When Al3IrTh3Si2 (P-62m) is calculated with r2SCAN, the ρ is 8.96 g/cm3, the cohesion energy is 5.75 eV per atom and the electronic density of states at the Fermi level N(E_F) is 0.528 per eV per atom.
We ran r²SCAN+rVV10 on KGeH3 (R3m) and found that its ρ is 2.11 g/cm3, its energy above the convex hull of competing phases is 35 meV/atom and its cohesion energy is 2.56 eV per atom.
We ran r2SCAN on DyLaOSe2 (P4/nmm) and found that its ρ is 6.52 g/cm3.
When Y2ON (R-3m) is calculated with r2SCAN, the ρ is 6.08 g/cm3, the energy above the convex hull of competing phases is 27 meV/atom, the cohesion energy is 6.56 eV per atom and the electronic density of states at the Fermi level N(E_F) is 0.25 per eV per atom.